{"formula": "Ru(C2H5)Cp(CO)2 adsorbed on Ru(0001) precovered with 7.5 CO per nm²", "case": "lateral cell area: 1.59 nm²", "xc": "rev-vdW-DF2", "shortest bond from adsorbate Ru to surface Ru [Å]": 2.76, "shortest bond from adsorbate C to surface Ru [Å]": 2.01, "shortest bond from adsorbate O to surface Ru [Å]": 2.17, "longest Ru-C bond length within the adsorbate [Å]": 2.28, "longest C-C bond length within the adsorbate [Å]": 1.51, "longest C-O bond length within the adsorbate [Å]": 1.27}